{"formula": "hexagonal Ag₆BiIn", "sg": "#187", "xc": "r²SCAN", "DOS at EF with SOC [per eV per atom]": 0.28}
{"formula": "orthorhombic FNNp", "sg": "#59", "xc": "r²SCAN", "shortest Np–N bond length [Å]": 2.24, "shortest Np–F bond length [Å]": 2.49}
{"formula": "K2Au2PaTe4", "sg": "C2/m", "xc": "r2SCAN+rVV10", "b-axis hole mass mh,b [m0]": 40, "hole mass mh at 16 degrees from [101] [m0]": 41}
{"formula": "orthorhombic Al₃Ba₄Zn", "sg": "#25", "xc": "r²SCAN", "incompressibility [GPa]": 24}